Computed values

| Formula | Symmetry | Method | Result |
|---|---|---|---|
| Tm5NiPb3 | P63/mcm | r²SCAN | average volume per atom 26 A^3/atom |
| sodium yttrium sulfide | R-3m | r²SCAN | ⟨q_Bader⟩(Na) 0.87 e; ⟨q_Bader⟩(Y) 2.04 e; ⟨q_Bader⟩(S) -1.45 e |
| CaAg8 | I4/mmm | r²SCAN | mean Bader basin volume V_Bader of Ca 12.6 Å3; mean Bader basin volume V_Bader of Ag 19.3 Å3 |
| HoMn4Al8 | I4/mmm | r²SCAN | B0 97 GPa |
| Tl2MnGaSe4 | I-4 | r2SCAN+rVV10 | shortest Ga–Se distance 2.41 angstrom; shortest Mn–Se distance 2.42 angstrom; shortest Tl–Se distance 3.16 angstrom |
| La3Al2 | Immm | r²SCAN | ΔHf -0.4 eV/atom |
| Rb2CrNpS4 | P2/m | r2SCAN+rVV10 | on-site magnetic moment m_Cr 3.08 Bohr magnetons; on-site magnetic moment m_Np 3.48 Bohr magnetons |
| BaAg6In4 | P-6 | r²SCAN | hyperbolic spectral bandwidth Δ(ħω) 0.00 eV; interband ε2 averaged over 800–2500 nm 46 |
| aluminum oxyfluoride | Pnma | r2SCAN+SOC | VB spin splitting 0.00 meV; valence-band linear Rashba/Dresselhaus spin-splitting coefficient 0.00 eV Å; conduction band spin-splitting energy 0.00 meV; conduction-band spin-splitting coefficient α 0.00 eV Å |
| Cr2ZrO8 | Pmn21 | HSE | calculated energy band gap 3.6 eV |
| TaNb14Sb | P4/mmm | r²SCAN | unsigned quadrupole coupling constant (QCC) of Sb 6.42 MHz; highest Sb NQR frequency 1.93 MHz |
| FrRbSb3 | Fmmm | HSE | calculated energy band gap 0.3 eV |
| Li2MnSiO4(CO3) | P21/m | r2SCAN+U shifted to the HSE06 gap | direct absorption onset at α = 1 μm⁻¹ 3.73 eV; calculated absorption onset energy minus bandgap 0.19 eV; direct absorption onset at α = 10 μm⁻¹ 3.96 eV; α_dir(589 nm) 0.00 per μm; ideal solar cell efficiency η (thickness L = 0.5 μm, direct absorption) 0.7 % |
| SrMg2Ag3 | P6/mmm | r²SCAN | bare intraband plasma frequency ħω_p 6.35 eV; minimum unscreened plasma energy over polarizations 5.37 eV; lowest volume plasmon energy Ep 8.60 eV; negative of the ratio of the real to the imaginary part of the permittivity at 633 nm 3.5; αs (opaque sample) 17 %; luminous transmittance T_lum for a 10 nm thin film 55 % |
| K3Au2 | Immm | r²SCAN | Re(ε) at 633 nm 2.5; imaginary part of the dielectric constant at a wavelength of 633 nm 4.9 |
| MoCrCo2 | P4/mmm | r²SCAN | average volume per atom 12 A^3/atom |